First-principles data

PBEsol gives TaTi$_{3}$Si$_{3}$Ge [Pmm2] a ΔE$_{f}$ of -0.5 eV/atom.
SevenNet-0 (machine-learned potential) predicts that ScAlN$_{2}$ [I4$_{1}$/amd] (+1.6% biaxial strain in the (001) plane) has a strain energy E$_{s}$ of 6.207 meV per atom and a direction-averaged in-plane stress σ$_{ip}$ (positive for tension) of 5.944 GPa.
r2SCAN predicts that CaBAs [C2/m] (-1.2% biaxial strain in the (001) plane) has an electronic density of states near the Fermi level (within about 0.2 eV) of 0.702 states/eV per atom, a strain energy E$_{s}$ of 1.857 meV per atom and a direction-averaged in-plane stress σ$_{ip}$ (positive for tension) of -1.072 GPa.
Measurements on CuSe (α, P63/mmc) find a formation enthalpy of -39.5 kJ/mol, or -0.205 eV/atom (298.15 K, direct synthesis calorimetry). PBE+D3(BJ) predicts that CuSe [Pmmn] has a ΔE$_{f}$ of 0.0 eV/atom.
HSE06@PBE predicts that Li$_{2}$TaNbO$_{6}$ [R3] (+1.5% biaxial strain in the (0001) plane) has a calculated lowest direct band-gap energy E$_{dir}$ of 5.431 eV.
r2SCAN gives a sheet of GaSe (+4% biaxial strain in its plane) an E$_{vac}$ − E$_{CBM}$ of 4.4 eV.
PBE predicts that AuCuSn2 [P-6m2] has a ΔE$_{f}$ of -0.1 eV/atom.
In the lab, Pt2CdZn (P4/mmm) shows a = 2.9, c = 7.24 Å (Guinier powder diffraction). PBE predicts that Pt$_{2}$CdZn [P4/mmm] has a unit-cell edge length a of 2.947 Å, a unit cell dimension c of 7.376 Å, a theoretical density of 14.72 g cm⁻³ and a ⟨d$_{NN}$⟩ of 2.725 Å.
PBE predicts that Zr$_{2}$TaMoC$_{4}$ [C2/m] has an electronic density of states near the Fermi level (within about 0.2 eV) of 0.356 states/eV per atom.
PBEsol gives InGaSc$_{2}$N$_{4}$ [P3m1] (P3m1 order with 40% unlike pairs) an E$_{rel}$ (reference: P3m1 ordering, 20% unlike pairs) of 6.802 meV per atom.
PET-OMat-S (machine-learned potential) predicts that Mg$_{4}$Cd$_{4}$S$_{5}$Se$_{3}$ [R3m] (remark: without LO-TO splitting) has a highest phonon wavenumber at q = 0 (without LO–TO splitting) of 363 cm-1.
CHGNet 0.3.0 (machine-learned potential) predicts that rhombohedral Al4C3 [R-3m] has a minimum optical phonon frequency ω$_{min}$ at the Γ point (imaginary modes negative) of 141.7 cm-1.
PBEsol gives NiAl$_{2}$ [I4/mmm] a unit-cell edge length a of 3.143 Å, a unit cell dimension c of 7.982 Å, a theoretical density of 4.746 g cm⁻³, a ⟨d$_{NN}$⟩ of 2.528 Å, a shortest Al–X distance (X in the first shell) of 2.515 Å and a first-shell Al bond distance (max.) of 2.733 Å.
In experiments on unstrained La2O3 (P-3m1), the density is 6.51 g/cm³ (approximate). In experiments on unstrained La2O3 (hexagonal, P-3m1), a = 3.938, c = 6.136 Å (precipitate in Ti alloy). PBEsol predicts that hexagonal La$_{2}$O$_{3}$ [P$\bar{3}$m1] (+0.75% uniaxial strain along [1-100]) has a unit-cell edge length a of 3.922 Å, a unit cell dimension c of 6.025 Å, a theoretical density of 6.781 g cm⁻³, a ⟨d$_{NN}$⟩ of 2.417 Å, a shortest O–X distance (X in the first shell) of 2.350 Å and a first-shell O bond distance (max.) of 2.728 Å.
PBE gives RuPdPtNi [Pmmm] a ΔE$_{f}$ of 0.1 eV/atom.
PBE gives cubic pyrochlore Pb$_{2}$Ta$_{2}$O$_{7}$ an average volume per atom of 14 Å3/atom.
PBEsol predicts that B2 CoGa [Pm-3m] has a magnetic moment of 0.0 Bohr magnetons per atom.
PBEsol gives WMoO$_{6}$ [Cmcm] (-3% biaxial strain in the (001) plane) a calculated lowest direct band-gap energy E$_{dir}$ of 0.383 eV.
PBE gives KAg$_{3}$Li$_{4}$S$_{4}$ [P$\bar{4}$3m] (remark: doubtful: the cell is unstable against strain in DFT) a single-crystal elastic constant C11 of 66.31 GPa, a single-crystal elastic constant C12 of 31.68 GPa and a single-crystal elastic constant C44 of -19.06 GPa.
PBE+D3(BJ) gives TiMoS$_{3}$Se [P3m1] an average volume per atom of 18 Å3/atom.
PBE predicts that CsRbAu2O4 [Amm2] has a calculated lowest direct band-gap energy E$_{dir}$ of 1.922 eV.
PBE+D3(BJ) gives Sb$_{2}$Sr$_{2}$CaFe$_{2}$O$_{8}$ [I4/mmm] a magnetic moment of 0.4 Bohr magnetons per atom.
Experimentally, unstrained TiO2 (anatase, I41/amd) has an electron mass of 1 m_e (smallest effective mass, slightly oxygen-deficient). PBE predicts that rutile (TiO$_{2}$) (+3% biaxial strain in the (001) plane) (remark: doubtful) has an average electron effective mass of 0.84 m_0.
WC predicts that Pt [Im$\bar{3}$m] (remark: doubtful: it includes the strain energy of another functional's geometry) has an energy relative to fcc of 104.5 meV per atom.
GLLB-SC gives Cd$_{3}$ZnSe$_{4}$ [Cm] (+2% biaxial strain in the (010) plane) an average electron effective mass of 0.10 m_0.
HSE06@PBE gives K$_{5}$AgSe$_{3}$ [P$\bar{6}$2m] (+0.75% biaxial strain in the (0001) plane) a calculated electronic band gap of 1.9 eV.
PBEsol predicts that BeSnCTe [I2$_{1}$2$_{1}$2$_{1}$] (at 1.5 GPa) has a calculated electronic band gap of 0.0 eV.
MACE-MPA-0 (machine-learned potential) predicts that Co3Sn2S2 [R-3m] (+1% biaxial strain in the (0001) plane) has a strain energy E$_{s}$ of 2.029 meV per atom and a direction-averaged in-plane stress σ$_{ip}$ (positive for tension) of 2.033 GPa.
PBE+D3(BJ) predicts that CdSiAs2 [P3m1] (at 2 GPa) has an electronic density of states near the Fermi level (within about 0.2 eV) of 0.360 states/eV per atom and a Fermi-surface average of v$_{F}$ of 4.192 10⁵ m/s.
PBEsol gives Hf$_{6}$CoNi$_{3}$Si$_{6}$ [Cm] (+1.5% biaxial strain in the (001) plane) an electronic density of states near the Fermi level (within about 0.4 eV) of 0.526 states/eV per atom and a direction-averaged in-plane stress σ$_{ip}$ (positive for tension) of 5.054 GPa.
r2SCAN gives Mo3ReS8 [Pmm2] (-2% biaxial strain in the (010) plane) an electronic density of states near the Fermi level (within about 0.4 eV) of 0.215 states/eV per atom.
RPBE predicts that Ti$_{3}$NiSi$_{4}$ [Pmm2] (at 16 GPa) has an electronic density of states near the Fermi level (within about 0.2 eV) of 0.629 states/eV per atom.